Task: estimate the PET-OMat-S (machine-learned potential) result for monoclinic PbGeSi4N8 (#6).
Answer: E_form -0.5 eV atom⁻¹